Simulation summary

[rev-vdW-DF2//r2SCAN+rVV10] clean molybdenum (110) surface, reaction MoO2Br2 → MoOBr2* + O* at a full inhibitor layer of acetylacetone (enol) (bound by Hacac → C5H7O2* + ½ H2; 3.3 per nm²), A = 1.54 nm² per cell (remark: not checked against measurements; its electronic state is in doubt): reaction energy (from the separated reactants to the adsorbed products) = -0.96 eV